We ran WC on the (100) surface of CaAl2Se4 in I422 (14.9 Å film) and found that its ionization energy is 6.14 eV.
When Ag2 In2 Se6 Si1 in No. 9 is calculated with HSE06, the calculated widest gap near the Fermi level is 1.473 eV and the calculated gap between filled and empty levels is 1.473 eV. As measured, it has an optical gap of 1.68 eV (single crystal, 300 K, at fixed absorption level 300 cm-1, optical transmission).
When ZrAuIn in P63mc is calculated with HSE12s, the density of states within about 0.4 eV of the Fermi level is 0.250 states/eV per atom.
We ran MACE-MPA-0 (machine-learned potential) on Cd1 Hg1 Mg1 Te3 in No. 8 and found that its energy of formation is -0.52 eV/atom.
We ran r2SCAN on the (10-11) surface plane of In1 Sb2 Zn2 in No. 164 (13.4 Å film) and found that its mean distance to the nearest neighbour is 2.753 Å, its distance between the film's outermost nuclei is 11.26 Å and its shortest distance between two atoms is 2.614 Å.
When the (10-10) surface plane of Fe3 Sn1 in No. 194 (9.3 Å film) is calculated with r2SCAN, the density of states within about 0.2 eV of the Fermi level is 0.563 states/eV per atom, the spin polarisation near the Fermi level is -32.08 % and the largest spin moment on one atom is 2.782 μB.
We ran r²SCAN+SOC on the (101) surface of TiTa4Mo5 in P4/mmm (9.4 Å film) and found that its calculated band gap is 0.00 eV.
When an ultrathin sheet of Pt1 S6 Sn1 Ti1 in No. 8 (2 layers) is calculated with LDA, the ionization energy is 6.34 eV.
When a substitutional lead impurity at the titanium site in O5 Ti2 V1 in No. 15 (1 in 8) is calculated with r²SCAN+rVV10, the net spin moment of the cell is 10 μB and the largest spin moment on one atom is 1.945 μB.
When an ultrathin sheet of Ir1 Se4 Sn1 in No. 12 (2 layers) is calculated with HSE06+D3(BJ), the density of states within about 0.2 eV of the Fermi level is 0.434 states/eV per atom.
When LaPt2Ga in Pnma is calculated with r²SCAN+SOC, the density of states within about 0.4 eV of the Fermi level is 0.494 states/eV per atom.
We ran r²SCAN+D3(BJ) on a substitutional beryllium impurity at the magnesium site in Bi2 Cd1 Li2 Mg1 in No. 115 (1 in 4) and found that its substitution energy is 1.73 eV.
When substitutional nitrogen in AA-stacked graphite (C) (1 in 36) is calculated with r²SCAN+rVV10 (remark: doubtful), the substitution energy is 0.89 eV.
When RaAs2O6 in P-31m is calculated with HISS, the calculated widest gap near the Fermi level is 6.152 eV and the calculated gap between filled and empty levels is 6.152 eV.
We ran HSE06 on the (100) surface plane of Nb6 Rh1 W1 in No. 139 (11.4 Å film) and found that its calculated band gap is 0.00 eV.
We ran PET-MAD-S 1.6 (machine-learned potential) on a neutral Cu-on-Al antisite in RhPdCuAl in F-43m (32-atom cell, from the pure elements) and found that its defect formation energy is 2.50 eV.